Calculated properties

Task: estimate the PBEsol (partly with r2SCAN force constants) + T-matrix and Boltzmann transport result for substitutional C on the As site in zinc-blende gallium monoarsenide (F-43m) (q = -1, without phonon-carrier scattering) (remark: the same calculation in r2SCAN missed its lab check on dopants that give free carriers; the defect's scattering is probably a little low).
Answer: lattice thermal conductivity κ_L (300 K, 1e17 defects/cm³) 35.9 W/(m K), lattice thermal conductivity at 300 K for a defect concentration of 1 × 10¹⁸ cm⁻³ 35.8 W/(m K), lattice thermal conductivity (LTC) with 1 × 10^19 defects/cm^3 at T = 300 K 34.3 W/(m K), lattice thermal conductivity at 300 K for a defect concentration of 1 × 10²⁰ cm⁻³ 26.7 W/(m K) and lattice thermal conductivity at 300 K for a defect concentration of 1 × 10²¹ cm⁻³ 13.6 W/(m K)

Q: What does r2SCAN + T-matrix and Boltzmann transport give for substitutional Mo on the B site in cubic boron monoarsenide (F-43m) (q = -1, without phonon-carrier scattering) (remark: this method missed its lab check on dopants that give free carriers)?
A: The lattice thermal conductivity κ_L (300 K, 1e17 defects/cm³) is 1410 W/(m K), the lattice thermal conductivity at 300 K for a defect concentration of 1 × 10¹⁸ cm⁻³ is 1150 W/(m K), the lattice thermal conductivity (LTC) with 1 × 10^19 defects/cm^3 at T = 300 K is 489 W/(m K), the lattice thermal conductivity at 300 K for a defect concentration of 1 × 10²⁰ cm⁻³ is 129 W/(m K) and the lattice thermal conductivity at 300 K for a defect concentration of 1 × 10²¹ cm⁻³ is 41.8 W/(m K).